First-principles data

loss of one H atom from adsorbed CH3CH(CH3)OH to the W(110) surface, leaving CH3CH(CH2)OH* and H* | r2SCAN+rVV10//rev-vdW-DF2 (remark: not checked against measurements) | reaction energy (each species adsorbed separately) -0.76 eV
carborundum (P6_3mc, #186), O_Si at a single Shockley stacking fault (1SSF) of type (4,2) on (0001), 6H polytype, Zhdanov numbers counted towards the Si face, charge 0 | r2SCAN meta-GGA | magnetic moment of O (on the site nearest the fault plane) 0.00 μB | magnetic moment of O (far from the fault) 0.00 μB
gas-phase reaction SbH2(OSiMe3) → SbH + SiMe3(OH) | r2SCAN-D4//PBE0-D3(BJ) (remark: not checked against measurements) | reaction enthalpy at 298 K 100.9 kJ/mol
α-quartz silicon(IV) oxide, substitutional C on the O site next to substitutional C on the O site, charge -1, spin 1/2, about C1 symmetry, nucleus: O with 2 Si at 1.60 to 1.65 Å, 2.86 Å from the atom with the most spin | PBEsol on HSE06 geometries | isotropic ¹⁷O hyperfine coupling a -11.3 MHz | axial ¹⁷O hyperfine coupling b (A∥ = a + 2b) -3.86 MHz | quadrupole coupling eQVzz/h of ¹⁷O -4.68 MHz | net spin on the atom (in its Voronoi cell) 0.025 electrons
non-crystalline In–Ga–Zn oxide with [In]:[Ga]:[Zn] = 2:1:3, O atom (bonded to 1 In, 1 Ga and 2 Zn; 3.95 Å from the defect) at interstitial H (charge +1; as a hydroxyl; nearest metals Zn at 2.5 Å, Zn at 2.5 Å, In at 2.7 Å, Zn at 2.7 Å and In at 3.0 Å) | LAK on r2SCAN geometries (remark: such values missed their lab check; a learned potential made the glass) | quadrupole coupling C_Q of ¹⁷O -2.30 MHz
monoclinic HfO2(001)/amorphous SiO2 stack, Si atom (bonded to 3 O at 1.68 to 1.73 Å and 1 Hf at 3.00 Å; 1.4 Å from the defect's centre; 0.6 Å into the amorphous SiO2 from the interface) at an O vacancy (charge 0; 0.2 Å into the monoclinic HfO2 from the interface) in a stack | PBEsol ΔSCF on HSE06 geometries (remark: atoms' shifts narrowly missed their lab check; one small model of the interface; the frozen core made Si's shifts 12% too large in test molecules) | core-level Si 2p binding-energy shift (relative to the same atom without the defect) -1.25 eV | initial-state part of the Si 2p shift (relative to the same atom without the defect) -0.74 eV | final-state (screening) part of the Si 2p shift (relative to the same atom without the defect) -0.51 eV
2H-WS2 (P63/mmc), Hf on W's site | HSE06 hybrid DFT (remark: spin-orbit coupling matters here, and is left out; less sure for a partly filled d or f shell) | transition level above valence band (0/-1) 0.22 eV | transition level below conduction band (0/-1) 1.37 eV | transition level above valence band (-1/-2) 0.77 eV | transition level below conduction band (-1/-2) 0.82 eV
α-aluminium trifluoride, B in an interstitial position, with the pure elements as reservoirs | r2SCAN with HSE06 band edges (remark: a lower state may be missing; not checked against measurements) | formation energy with Fermi level in mid gap 4.61 eV | most stable charge with Fermi level in mid gap 1 e
α-PbO2-type TiO2 co-doped with 1 Ca on Ti sites and 2 F on O sites in 16 formula units, lowest arrangement found, stress-free | r2SCAN+rVV10 (remark: this method missed its lab check; the rutile cell can't hold a distortion that may lower it; these methods wrongly put other TiO2 phases below rutile; the α-PbO2-type cell's phonons weren't tested) | energy relative to the rutile phase -35.0 meV per formula unit
hcp Ru(0001) roughened by 0.5 monolayer of its own atoms on random lattice sites, mean of 2 samples, 101 Å² surface cell | PBEsol + Boltzmann transport (remark: the same calculation in r2SCAN missed its lab check) | diffuseness 1 - p of electron scattering (share of drift momentum lost, 0 if specular) 0.788 | added resistivity times thickness per surface of a thick film 5.66 μΩ cm nm
clean amorphous InGaZnO4, Ga atom (bonded to 3 Cl, and to 2 O of the surface) of intact adsorbed GaCl3, coverage 0.86 per nm² | r2SCAN+rVV10 (remark: one small patch, and a learned potential made the glass; partly dissociated, with a bond stretched by over 18%) | shortest bond length Ga-Cl 2.15 Å | longest bond length Ga-Cl 2.52 Å | shortest bond length Ga-O (to the surface) 1.91 Å | longest bond length Ga-O (to the surface) 1.97 Å | height above the adsorbate-free surface's top heavy atom 0.1 Å
gaseous MgCl(NMe2)⁻, doublet, anion of: chloro(dimethylamido)magnesium | ωB97X-D3(BJ) | zero-point energy 2.218 eV
bare TiN(100), surface Ti atom (bonded to 5 N; 0.2 Å below the surface's top heavy atom; one of 13 alike) | r2SCAN ΔSCF on r2SCAN+rVV10 geometries (remark: its lab check passed, but had no case like this) | core-level Ti 2p3/2 binding-energy shift (relative to the substrate's own line) 0.07 eV | initial-state part of the Ti 2p3/2 shift (relative to the substrate's own line) 0.11 eV | final-state (screening) part of the Ti 2p3/2 shift (relative to the substrate's own line) -0.04 eV
hydrolysis of the Si–F bond in SiH(SiH3)2–F (a cluster model of halogen-etched silicon) in aqueous solution, 3 further explicit waters, in pure water, associative path | ωB97M-V/SMD//B3LYP-D4 (remark: this method missed its lab check; in ωB97M-V/SMD it lies below a neighboring minimum, so is no barrier from that side) | Gibbs energy of the first transition state relative to the separated reactants (Si-O forms and 2 H transfers, 25 °C) 62.4 kJ/mol | Gibbs energy of the second transition state relative to the separated reactants (Si-F breaks and 2 H transfers, 25 °C) 66.5 kJ/mol
the reaction SiCl4* → SiCl3* + Cl* on Si-terminated MnP-type RhSi(011) (axes b < a < c) | rev-vdW-DF2 | Cl-Si distance in the transition state (breaking bond) 2.15 Å | magnitude of the transition state's imaginary frequency (rigid slab) 123 cm-1 | net Bader charge on the adsorbate in the transition state -0.29 e | zero-point correction to the forward barrier -0.03 eV
V_O in amorphous In-Ga-Zn-O (In:Ga:Zn = 1:3:2 at. ratio), 168-atom sample no. 7 | HSE06 (relaxed in HSE06) (remark: a learned potential made the glass; not checked against measurements; the highest saddle's energy is only estimated) | long-range migration barrier from the deepest site (charge +2) 1.38 eV
a-TiO2 slab with 4.1 surface OH per nm², tricarbonyl(trimethylenemethane)ruthenium adsorbed on a full inhibitor layer of acetic acid (bound by AcOH + OH* → C2H3O2* + H2O; 4.1 per nm²), less one molecule per cell,, 1.46 nm² cell | r2SCAN+rVV10 (remark: not checked against measurements; one patch of a glass that a learned potential made) | molecular adsorption energy (negative if bound) -0.79 eV
breakup of free PtBr(CO)⁺ into the CO⁺ fragment ion and its neutral partner PtBr | ωB97M-V//ωB97X-D3(BJ) (remark: not checked against measurements) | dissociation energy at 0 K 6.91 eV
interstitial Cu in amorphous W64B20N16, relaxed from the largest voids, mean over sites | r2SCAN meta-GGA (remark: not checked against measurements; a learned potential made the glass) | solution energy (against bulk Cu) 0.89 eV
freestanding (-111)-oriented monoclinic ZrO2 (P21/c) thin film with a thickness of 3 cation layers, with 4 H2O taken up on each face per 44 Å² cell | r2SCAN+rVV10 (remark: the same calculation in HSE06 missed its lab check; some molecules are loosely bound and turn easily; sensitive to the arrangement of H; the k-mesh can miss a band edge) | ionisation energy (from the bulk band edge, face with the higher vacuum level) 6.56 eV | ionisation energy (from the bulk band edge, face with the lower vacuum level) 5.64 eV
additional F atom in a-TiN, in one cell, at the highest saddle of the easiest endless path, with nearby atoms Ti 1.94, Ti 2.05, N 2.16, Ti 2.25 Å away, without zero-point energy | PBEsol on rescaled r2SCAN geometries (remark: not checked against measurements; a cell of the glass isn't fully settled; for H in metallic glasses such barriers are mostly above the measured ones; a learned potential made the glass) | activation energy of permeation (per atom, from F2 gas) -1.05 eV
IrAl (Pm-3m, #221), freestanding [100]-oriented nanowire, 0.59 nm in diameter,, 6 atoms per repeat, as Al3Ir3 | RPBE on rescaled r2SCAN geometries (remark: this method missed its lab check on elements' work functions) | work function 4.33 eV
nitrogen dangling bond with two Si back-bond neighbors near the interface between nitrided SiO2 and Si(110), 0.3 Å into the amorphous SiO2 from interface 2, total charge +1, reaction: N-H + H in a bond of the channel → bare N + H2 | r2SCAN meta-GGA (remark: one path at one site in one model; a route with other bond changes is lower; only H's modes are counted; not checked against measurements) | zero-point correction to the forward barrier (with hydrogen) -0.113 eV | zero-point correction to the forward barrier (with deuterium) -0.080 eV | zero-point correction to the reverse barrier (with hydrogen) 0.010 eV | zero-point correction to the reverse barrier (with deuterium) 0.007 eV | zero-point correction to the reaction energy (with hydrogen) -0.123 eV | zero-point correction to the reaction energy (with deuterium) -0.087 eV
a-GaZnO (Ga:Zn = 1:1), O atom (bonded to 4 Zn; 3.54 Å from the defect) at an O vacancy (charge +2; the missing O was bonded to 1 Ga and 2 Zn; nearest metals Ga at 1.8 Å, Zn at 2.1 Å, Zn at 2.2 Å, Ga at 3.2 Å and Zn at 3.5 Å) | LAK on r2SCAN geometries (remark: such values missed their lab check; a learned potential made the glass) | quadrupole coupling C_Q of ¹⁷O -2.07 MHz